Simulation summary

crystal, symmetry, case, theory, remark, result
γ-TiCu (100) surface, -, 9.2 Å film, WC, -, calculated VBM–CBM gap 0.00 eV
rhombohedral GeSb2Te4, R3m, "ultrathin sheet, 1 layer", HSE03, "doubtful: the step to a band edge, which was taken from another method's bands, may not hold here", E_vac − E_VBM 4.62 eV